First-principles data

DD-RSH-CAM predicts that Co_{i} in 2H-molybdenum ditelluride has a Co–Mo nearest-neighbour bond length for charge +1 of 2.37 Å, a Co–Mo nearest-neighbour bond length for charge 0 of 2.39 Å and a Co–Mo nearest-neighbour bond length for charge -1 of 2.41 Å.